Simulation summary

rev-vdW-DF2 run on SnZrWS6 (P3m1) finished: N(E) within ~0.2 eV of EF = 0.226 states/eV per atom